Calculated properties

| compound | space group | system | method | remark | result |
|---|---|---|---|---|---|
| CaSi4O9 | C2 | (021) surface | r2SCAN | perhaps lowered by a distortion | surface energy γ 1.7 J m-2 |
| Cs1 N2 Ta1 | #122 | - | r²SCAN+rVV10 | - | ΔH_f -1.2 eV/atom |
| FeGeSi30 | P1 | (2-11) surface, no spin | r2SCAN | perhaps lowered by a distortion | surface energy γ 1.5 J m-2 |
| RbInO2 | R-3m | - | HSE06 | - | calculated direct band gap 3.80 eV; calculated SOC-corrected band gap 3.62 eV |
| Cd1 Sn4 Te5 | #87 | - | r²SCAN+rVV10, from the Fermi surface | - | average plasma frequency 1.66 eV |
| Fe2 Ga1 | #139 | (211) face | r2SCAN | - | surface energy γ 1.9 J m-2 |
| N1 Pt2 Y4 | #55 | - | r2SCAN | - | mean atomic volume 23 A^3/atom |
| C2 Ta1 Ti1 | #141 | - | r2SCAN | - | K_0 303 GPa |
| Al1 B6 Ti2 | #191 | - | r2SCAN | - | ΔH_f -0.7 eV/atom |
| Cs2 H6 K1 Y1 | #4 | (100) face | r2SCAN | - | surface energy γ 0.3 J m-2 |
| Re1 V2 | #139 | (116) face | r2SCAN | - | surface energy γ 3.6 J m-2 |
| Au6 Hf1 Y1 | #99 | (112) face | r2SCAN | - | surface energy γ 1.2 J m-2 |